crystal, symmetry, case, functional, high-frequency dielectric constant ε∞ in the independent-particle approximation
OsSi4P4, "P1, triclinic", "gap: HSE06, wavelength: 589, thickness: 500", r2SCAN+rVV10 with independent particles and HSE06's gap, 12.14
Cd(IO3)2, C2/c, "gap: HSE06, wavelength: 589, thickness: 500", r2SCAN+rVV10 with independent particles and HSE06's gap, 4.52
CaAl4O7, "C2/c, monoclinic", "gap: HSE06, wavelength: 589, thickness: 500", r2SCAN+rVV10 with independent particles and HSE06's gap, 2.58
ThTeF2, "Pmmn, orthorhombic", "gap: HSE06, wavelength: 500, thickness: 500", r2SCAN+D4 with independent particles and HSE06's gap, 6.78